First-principles data

Within r2SCAN+U+rVV10, NiCoScF7 (space group Cc) is found to have a mean atomic volume of 11.9 Å³ per atom. Within r2SCAN+rVV10, CdCaK2Sb2 (space group Pmc2_1) is found to have a mean atomic volume of 31.4 Å³ per atom. Within r2SCAN, Pt2BaO5 (space group P-3m1) is found to have a mean atomic volume of 14.2 Å³ per atom. Within r2SCAN+rVV10, SnMg3P2Se2 (space group P1) is found to have a mean atomic volume of 25.4 Å³ per atom. Within r2SCAN, AlCo4Ce (space group Cmmm) is found to have a mean atomic volume of 14.7 Å³ per atom. TiW2O6 (space group P3m1) was studied in r2SCAN+U, where its mean atomic volume equals 11.0 Å³ per atom. Al2RuVO6 (space group R32) was studied in r2SCAN+U, where its mean atomic volume equals 9.4 Å³ per atom. Zr3DyN2 (space group C2/m) was studied in r2SCAN, where its mean atomic volume equals 17.4 Å³ per atom. Within r2SCAN, MnSi2 (space group C2/m) is found to have a mean atomic volume of 12.5 Å³ per atom. Within r2SCAN, Mo3CaP (space group R3m) is found to have a mean atomic volume of 18.9 Å³ per atom. Within r2SCAN, NiTi2B2 (space group Cmmm) is found to have a mean atomic volume of 10.5 Å³ per atom. In2SiTe6 (space group Cm) was studied in r2SCAN+rVV10, where its mean atomic volume equals 31.3 Å³ per atom.